First-principles data

| Compound | Space group | Theory | Calculated electronic band gap [eV] |
|---|---|---|---|
| Cs5 P2 Sb1 Sn1 | Pnma | r2SCAN+rVV10 | 1.01 |